h-boron nitride (No. 194), B antisite on the N site neighboring a B antisite on the N site (B_N–B_N), at the measured lattice, charge -1, spin 1/2, about Cs symmetry, nucleus: N with 3 B at 1.46 to 1.51 Å, 2.74 Å from the atom with the most spin, mean of 2 alike | r2SCAN on HSE06 geometries | C_Q(¹⁴N) -0.22 MHz | ∫(ρ↑ − ρ↓) dV over the atom's Voronoi cell 0.010 electrons